Calculated properties

Q: What does r²SCAN give for Ti5FeN6 (C2/m) (remark: not the ground state)?
A: The minimum interatomic distance is 2.087 Å.

Task: estimate the r²SCAN result for Ag substituting for Mg in AlB2-type MgB2 (P6/mmm) (1 in 24).
Answer: DOS near E_F (about ±0.4 eV) 0.206 states/eV per atom